First-principles data

Compound  Space group  Theory  Cell volume per atom [Å3/atom]
hexagonal ordered Ta0.5Nb0.5N  P-6m2  DFT (r2SCAN)  10.8